crystal & symmetry & system & method & work function [eV] \\
\hline
(100)-oriented Sr2Ag2In surface & C2/c, no. 15 & 20.5 Å thin film & GGA-PBEsol & 2.52 \\
(10-10)-oriented ZrCoC surface & P-62m, no. 189 & 10.3 Å thin film & r²SCAN & 3.36 \\